DFT results

interface-adjacent O interstitial in the Al2O3/Al0.25Ga0.75N(0001) heterostructure, 5.9 Å into the Al0.25Ga0.75N from interface 1, the Ga face, (0001), of Al0.25Ga0.75N against Al2O3, bonded to 1 Al + 3 Ga at charge +2, bonded to 1 Al + 2 Ga at charge -2 by hybrid DFT (HSE06) (remark: one site in one model; a metastable level; includes a wider rearrangement of the stack; the defect moves or rebonds away from this site; this method missed its lab check; includes rebonding) => ε_vert(0→+1) − E_VBM(Al0.25Ga0.75N) -0.27 eV, reorganization energy in the final charge state, q = 0 → +1 1.85 eV, offset ΔQ of the potential energy minima in the configuration coordinate diagram, +1/0 10.8 amu^½ Å